DFT-r2SCAN predicts that wurtzite gallium monophosphide (P6<sub>3</sub>mc, No. 186) has a ΔE relative to the ZB phase of 10.63 meV per atom.
DFT-PBEsol gives wurtzite boron monoarsenide (P6<sub>3</sub>mc, No. 186) a ΔE relative to the ZB phase of 7.90 meV per atom.
DFT-PBE gives hexagonal aluminium nitride (AlN) (P-6m2, No. 187) a ΔE relative to the ZB phase of 793.4 meV per atom.
PBEsol+D3(BJ) predicts that hexagonal SnGe (P6<sub>3</sub>/mmc, No. 194) (remark: doubtful: it includes the strain energy of another functional's geometry) has a ΔE relative to the ZB phase of 59.83 meV per atom.
GFN1-xTB (tight binding) gives B8 aluminium arsenide (remark: doubtful: it relaxed to a cell whose proportions differ from the given one's by over 8%) a ΔE relative to the ZB phase of -42.08 meV per atom.
PBE+D3(BJ) predicts that WZ gallium monoarsenide has a ΔE relative to the ZB phase of 11.93 meV per atom.
revPBE predicts that 6H-carborundum (initial structure: P63mc, variant 2) (remark: doubtful: it includes the strain energy of another functional's geometry) has a ΔE relative to the ZB phase of -0.51 meV per atom.
PBE+D3(BJ) gives rock-salt zinc monoxide a ΔE relative to the ZB phase of 13.12 meV per atom.
PET-OMAD-S (machine-learned potential) predicts that α-gallium mononitride has a ΔE relative to the ZB phase of -4.09 meV per atom.
PBE+D3(BJ) gives hexagonal zinc telluride (ZnTe) (P6<sub>4</sub>22, No. 181) a ΔE relative to the ZB phase of 106.5 meV per atom.
DFT-r2SCAN predicts that wurtzite BP (P63mc) (remark: doubtful: it includes the strain energy of another functional's geometry) has a ΔE relative to the ZB phase of 13.73 meV per atom.
r2SCAN+rVV10 gives wurtzite ZnSe (P63mc) (remark: doubtful: it includes the strain energy of another functional's geometry) a ΔE relative to the ZB phase of 4.72 meV per atom.